Pb2ZrTiO6 (space group P4/mmm) was studied in GGA-PBEsol, where its unit-cell parameter a equals 4.052 Å, its unit-cell parameter c equals 8.020 Å, its density equals 8.189 g/cm³ and its average distance from each atom to its closest neighbor equals 2.138 Å.
Within GGA-PBE, geikielite (magnesium titanium trioxide) (remark: doubtful) is found to have an effective mass of electrons of 3.60 m₀.
CuCo3 (space group I4/mmm, tetragonal) was studied in GGA-PBE, where its volume equals 11.2 Å3/atom.
Within MACE-MPA-0 (machine-learned potential), CuFe (space group I4_1/amd, tetragonal) (remark: without LO-TO splitting) is found to have a highest Γ-point phonon frequency of 209 1/cm.